Task: estimate the DD-r²SCAN result for Hg on Hf's site in monoclinic HfO2 (space group P21/c) (net spin 1 μB at charge -1 and 0 μB at charge -2) (remark: such values missed their lab check).
Answer: vertical emission energy for radiative electron capture at charge state -1 3.78 eV and Franck-Condon photoionization energy for electron release from charge -2 5.61 eV